r2SCAN run on Ca4MgAl2Si3O14 (space group P1, #1) (remark: has imaginary modes) finished: wavenumber of the most imaginary phonon mode = -29 cm^-1, phonon cut-off frequency ν_max = 1082 cm^-1, highest zone-center longitudinal optical phonon frequency = 1082 cm^-1
r2SCAN+rVV10 run on Bi2Se2S (space group R3m) finished: calculated bandgap = 0.9 eV
HSE06 + SOC run on BiPdSbO6 (space group P312, #149) finished: intrinsic carrier density at 900 K = 2.7e+15 cm^-3
r2SCAN run on BaMgPF (space group P4/nmm, #129), at 300 K finished: frequency at which the normalised accumulated lattice thermal conductivity for 100 nm crystallites reaches 50% = 94 cm^-1, frequency at which the normalised accumulated lattice thermal conductivity for 100 nm crystallites reaches 90% = 237 cm^-1
r2SCAN+U run on NiMn2Ti3(PO4)6 (space group R3, #146) finished: average frequency weighted by the Ni partial VDOS = 226 cm^-1, average frequency weighted by the Mn partial VDOS = 158 cm^-1, average frequency weighted by the Ti partial VDOS = 337 cm^-1, average frequency weighted by the P partial VDOS = 643 cm^-1, average frequency weighted by the O partial VDOS = 507 cm^-1
r2SCAN run on CaLaGa3O7 (space group Cmm2, #35) (remark: has imaginary modes) finished: high-frequency relative permittivity = 3.46, refractive index = 1.86, birefringence = 0.048, sub-gap reflectivity R = 0.090, α_e = 17.9 Å³ per formula unit, maximum polar LO phonon wavenumber = 807 cm^-1
r2SCAN run on Ca2ZrSnO6 (space group R3, #146) finished: conduction-band Fröhlich electron–phonon coupling constant = 2.39, electron polaron binding energy E_p = 181 meV, polaron-renormalized electron effective mass = 1.3 m_0, averaged LO-phonon energy E_LO = 73 meV
r2SCAN run on YbHCl (space group P4/nmm, #129), at 300 K finished: phonon thermal conductivity along the a axis = 4.0 W m-1 K-1, lattice thermal conductivity κ_l in the b direction = 4.0 W m-1 K-1, phonon thermal conductivity parallel to c = 1.4 W m-1 K-1
r2SCAN run on BaCa2MgSi2O8 (space group P-3, #147) finished: specific heat at constant volume at 298 K = 0.592 J g⁻¹ K⁻¹
r2SCAN+rVV10 run on Ta2Sb2S7 (space group Imm2, #44), at 600 K finished: Λ_median of heat-carrying phonons = 19 nm, median group velocity of heat-carrying phonons = 2.0 km s⁻¹, median relaxation time of heat-carrying phonons = 7.8 ps
r2SCAN+rVV10 run on La3CuGeSe7 (space group P6_3, #173), at 300 K finished: cubic-to-harmonic force ratio in percent at classical thermal displacements = 18, four-phonon scattering as a percentage of all scattering of heat-carrying phonons = 5, percentage of κ_lat carried by phonon coherences = 10
r2SCAN run on yttrium borate (space group P-1, #2) finished: root-mean-square displacement of oxygen atoms along a at 298 K = 0.085 Å, √⟨u_b²⟩ of O at 298 K = 0.082 Å, rms displacement of O along c at 298 K = 0.083 Å
r2SCAN+U+rVV10 run on vacancy-ordered double perovskite cesium hexachlorotungstate(IV) (space group Fm-3m, #225) finished: average self-force constant of Cs = 29 N/m, average self-force constant of W = 305 N/m, average self-force constant of Cl = 76 N/m
r2SCAN run on Sc2AsTe (space group P6_3/mmc, #194) finished: electron–phonon coupling constant λ = 0.21, percentage of the electron-phonon coupling constant λ from the three lowest branches = 11 %, superconducting critical temperature T_c = 0.00 K, T_c^aniso = 0.00 K, electronic specific heat coefficient γ including electron-phonon enhancement = 6.1 mJ/(K² mol of formula units), spin-summed density of states at the Fermi energy = 0.53 per eV per atom
r2SCAN + SOC run on Sr2VN3 (space group C2/c), electrons finished: S at carrier concentration 1e+18 cm⁻³ and T = 600 K = -620 μV/K, S at carrier concentration 1e+19 cm⁻³ and T = 600 K = -422 μV/K, S at carrier concentration 1e+20 cm⁻³ and T = 600 K = -232 μV/K, S at carrier concentration 1e+21 cm⁻³ and T = 600 K = -80 μV/K
r2SCAN+U run on manganese nitrate (space group Pa-3, #205) finished: magnetization M = 0.0 Bohr magnetons per atom